First-principles data

P42/nmc tetragonal ZrO<sub>2</sub>:(La,F), La on 6.25% of cation sites, F on 3.12% of anion sites (cell and ions relaxed to zero stress, single Zr<sub>30</sub>La<sub>2</sub>O<sub>62</sub>F<sub>2</sub> SQS cell) was studied in r2SCAN (remark: not checked against measurements), where its mean optical permittivity equals 4.96.